wurtzite-stannite Ag2HgSnS4 was studied in DFT-r2SCAN, where its calculated density equals 5.566 g/cm^3, its mean nearest-neighbor separation equals 2.463 Å, its unit-cell edge length a equals 8.073 Å, its unit-cell parameter b equals 7.213 Å, its unit cell dimension c equals 6.796 Å and its S–neighbour distance averaged over the 4 closest atoms equals 2.527 Å. In experiments on Ag2HgSnS4 (orthorhombic), the density is 5.774 g/cm³ (calculated from lattice parameters, X-ray).
Within DFT-r2SCAN, SrLaF5 (C2/c) is found to have a calculated density of 5.072 g/cm^3, a mean nearest-neighbor separation of 2.422 Å, a unit-cell edge length a of 4.395 Å, a unit-cell parameter b of 16.29 Å, a unit cell dimension c of 5.887 Å and a lattice angle β of the conventional cell of 92.66 °.
Sc5Ti3As8 (Cm) was studied in DFT-r2SCAN, where its calculated density equals 5.165 g/cm^3, its mean nearest-neighbor separation equals 2.651 Å, its unit-cell edge length a equals 26.03 Å, its unit-cell parameter b equals 3.776 Å, its unit cell dimension c equals 6.539 Å and its lattice angle β of the conventional cell equals 104.5 °.
Within DFT-PBEsol, Co2Ni3Cu2 (Cm) is found to have a calculated density of 9.385 g/cm^3, a mean nearest-neighbor separation of 2.430 Å, a unit-cell edge length a of 10.74 Å, a unit-cell parameter b of 2.463 Å, a unit cell dimension c of 6.073 Å and a lattice angle β of the conventional cell of 111.9 °.
Within DFT-PBEsol, Zn3CdHg4Te8 (Cm) is found to have a calculated density of 6.894 g/cm^3, a mean nearest-neighbor separation of 2.726 Å, a unit-cell edge length a of 30.55 Å, a unit-cell parameter b of 4.478 Å, a unit cell dimension c of 7.760 Å and a lattice angle β of the conventional cell of 104.7 °.
MgHg2Se2S (P1) was studied in DFT-r2SCAN, where its calculated density equals 6.272 g/cm^3, its mean nearest-neighbor separation equals 2.546 Å, its unit-cell edge length a equals 7.339 Å, its unit-cell parameter b equals 7.374 Å, its unit cell dimension c equals 7.375 Å and its S–neighbour distance averaged over the 4 closest atoms equals 2.533 Å.
Within DFT-r2SCAN, Mo7WN8 (C2/m) is found to have a calculated density of 10.04 g/cm^3, a mean nearest-neighbor separation of 2.154 Å, a unit-cell edge length a of 23.35 Å, a unit-cell parameter b of 2.846 Å, a unit cell dimension c of 4.925 Å and a lattice angle β of the conventional cell of 102.2 °.
Within DFT-HSE06, CsRb3Pd2Se4 (Cm) is found to have a calculated density of 4.974 g/cm^3, a mean nearest-neighbor separation of 2.915 Å, a unit-cell edge length a of 11.03 Å, a unit-cell parameter b of 7.755 Å, a unit cell dimension c of 7.634 Å and a lattice angle β of the conventional cell of 110.2 °.
Within DFT-r2SCAN, Nb2Ir6Al3Si (I4mm) is found to have a calculated density of 14.21 g/cm^3, a mean nearest-neighbor separation of 2.580 Å, a unit-cell edge length a of 4.103 Å, a unit cell dimension c of 20.11 Å, an Al–neighbour distance averaged over the 8 closest atoms of 2.567 Å and a Si–neighbour distance averaged over the 8 closest atoms of 2.538 Å.
Within DFT-r2SCAN, In4Bi3SbS8 (R-3m) is found to have a calculated density of 5.948 g/cm^3, a mean nearest-neighbor separation of 2.641 Å, a unit-cell edge length a of 7.490 Å, a unit cell dimension c of 25.24 Å, a Bi–neighbour distance averaged over the 2 closest atoms of 2.758 Å and a Sb–neighbour distance averaged over the 2 closest atoms of 2.717 Å.
Within r2SCAN+rVV10, W2O3Br4 (C2/m) is found to have a calculated density of 5.971 g/cm^3, a mean nearest-neighbor separation of 2.166 Å, a unit-cell edge length a of 15.03 Å, a unit-cell parameter b of 7.356 Å, a unit cell dimension c of 8.754 Å and a lattice angle β of the conventional cell of 122.3 °.
Within DFT-PBEsol, RbNaCdSe2 (Cccm) is found to have a calculated density of 4.294 g/cm^3, a mean nearest-neighbor separation of 2.916 Å, a unit-cell edge length a of 6.455 Å, a unit-cell parameter b of 14.20 Å, a unit cell dimension c of 6.394 Å and a Se–neighbour distance averaged over the 4 closest atoms of 2.782 Å.
Within DFT-HSE06, Mg4SnSe5 (Imm2) is found to have a calculated density of 3.587 g/cm^3, a mean nearest-neighbor separation of 2.602 Å, a unit-cell edge length a of 4.229 Å, a unit-cell parameter b of 22.20 Å, a unit cell dimension c of 6.023 Å and a Se–neighbour distance averaged over the 4 closest atoms of 2.648 Å.
Within r2SCAN+D3(BJ), CdHg5O6 (P-1) is found to have a calculated density of 10.79 g/cm^3, a mean nearest-neighbor separation of 2.084 Å, a unit-cell edge length a of 6.005 Å, a unit-cell parameter b of 6.069 Å, a unit cell dimension c of 6.463 Å and a Hg–neighbour distance averaged over the 2 closest atoms of 2.079 Å.
Cd8O2SeS5 (Pm) was studied in DFT-HSE06, where its calculated density equals 5.210 g/cm^3, its mean nearest-neighbor separation equals 2.347 Å, its unit-cell edge length a equals 6.562 Å, its unit-cell parameter b equals 8.100 Å, its unit cell dimension c equals 7.020 Å and its lattice angle β of the conventional cell equals 90.04 °.
Within DFT-r2SCAN, La2Au4Zn2AlGa (C222) is found to have a calculated density of 10.23 g/cm^3, a mean nearest-neighbor separation of 2.728 Å, a unit cell dimension c of 6.115 Å, an Al–neighbour distance averaged over the 4 closest atoms of 2.561 Å and a Ga–neighbour distance averaged over the 4 closest atoms of 2.615 Å.